Simulation summary

low-density amorphous InGaZnO4 (4.75 g/cm³), Zn atom (bonded to 4 O; 3.25 Å from the defect) at an O vacancy (charge 0; the missing O was bonded to 2 In and 1 Ga; nearest metals Ga at 1.9 Å, In at 1.9 Å, In at 2.4 Å, Zn at 3.3 Å and Zn at 3.4 Å) by HSE06 on r²SCAN geometries (remark: such values missed their lab check; a learned potential made the glass; the structure isn't a minimum in HSE06) => ⁶⁷Zn quadrupole coupling constant (C_Q) 39.3 MHz